At the r²SCAN level, PtSnGe (F-43m) shows a net magnetization of 0.0 μB/atom. At the r2SCAN+rVV10 level, B-Nb2O5 (C2/c) shows a net magnetization of 0.0 μB/atom. According to r²SCAN, K2Zr2SnO7 (Pnma) has a net magnetization of 0.0 μB/atom. At the r²SCAN level, Co3Al3Si (R-3m) shows a net magnetization of 0.2 μB/atom. According to r²SCAN, rock-salt SnTe has a net magnetization of 0.0 μB/atom. At the r²SCAN level, cubic perovskite KPaO3 shows a net magnetization of 0.0 μB/atom. At the r²SCAN level, Mg4Zn5Ga4Sn2O18F2 (I-4) shows a net magnetization of 0.0 μB/atom. At the r²SCAN level, BaHfTi7O3N7 (I4/mmm) shows a net magnetization of 0.0 μB/atom. According to r2SCAN+U, Ti5GeO12 (I-4m2) has a net magnetization of 0.0 μB/atom. According to r²SCAN, ZrRuPo (F-43m) has a net magnetization of 0.0 μB/atom. At the r²SCAN level, ZnAl2SiN4 (Cm) shows a net magnetization of 0.0 μB/atom. According to r²SCAN, Ta7V12WS38 (P3) (remark: the magnetic order is undecided) has a net magnetization of 0.0 μB/atom.